bare Mo(110), reaction C4H10O3P* → C4H9* + HO3P* at a full inhibitor layer of butylphosphonic acid (bound by BuPO3H2 → PC4H10O3* + ½ H2; 5.9 per nm²), 1.54 nm² cell by r²SCAN+rVV10 (remark: this method missed its lab check on layers' densities and losses; a structure isn't fully relaxed; other bonds change too; the products may lie far above their lowest places) -> reaction energy (to the adsorbed products) 5.43 eV
cleavage of adsorbed SiN(C(CH3)(NCH3))(CH3) into surface-bound N,N'-dimethylacetamidinate and Si* on the (10-15) face of ruthenium, Me-amd: N,N'-dimethylacetamidinate by optB88-vdW//rev-vdW-DF2 (remark: not checked against measurements) -> reaction energy (each species adsorbed separately) -0.45 eV